a-Si0.9Al0.1O1.42N0.35 on 4H-SiC / DFT (r2SCAN) (remark: a learned potential made the glass) / density of the dielectric: 2.387 g/cm3 / optical dielectric constant of the insulator: 2.466
a-Hf0.5Y0.5O1.07N0.46 on 4H-SiC / r²SCAN with hybrid band edges (remark: a learned potential made the glass) / valence band lineup (4H-SiC measured from Hf0.5Y0.5O1.07N0.46): 0.947 eV
Fm-3m HfB12(110) on Pnnm RuSb2(110) / r²SCAN+rVV10 with HSE06 band edges (remark: this method failed a lab check: a barrier's change between two metals on one substrate) / Schottky barrier height for electrons: -0.02 eV / Schottky barrier height for holes: 0.55 eV
Pm-3m BaZrO3(100) on Fm-3m NbN(100) / r²SCAN+rVV10 (remark: this method missed its lab check) / bulk static dielectric constant of the film material along the film normal: 50.1 / ion-clamped dielectric constant of the film's bulk crystal perpendicular to the film plane: 4.51
cubic GaSb(110) covered by cubic RbCaF3(110) / r²SCAN+rVV10 with HSE06 band edges / valence band lineup (RbCaF3 measured from GaSb): -6.02 eV / conduction band lineup (RbCaF3 measured from GaSb): 2.08 eV
Sr0.5Pb0.5TiO3/Sr0.5Pb0.5HfO3 on NdScO3(001) / a dielectric-dependent hybrid + spin-orbit coupling / valence band lineup (Sr0.5Pb0.5TiO3 measured from Sr0.5Pb0.5HfO3): 0.080 eV / calculated energy gap of Sr0.5Pb0.5TiO3: 2.633 eV / calculated energy gap of Sr0.5Pb0.5HfO3: 4.104 eV
I4/mmm BaO2(001) on Fm-3m Cs2PbCl6(100) / r²SCAN+rVV10 with HSE06 band edges / valence band lineup (BaO2 measured from Cs2PbCl6): 1.49 eV / conduction band lineup (BaO2 measured from Cs2PbCl6): 2.93 eV
Ge(110)/HfPt3 interface / r²SCAN with HSE06 band edges (remark: this method failed its lab check) / Schottky barrier height for electrons: 0.41 eV / Schottky barrier height for holes: 0.24 eV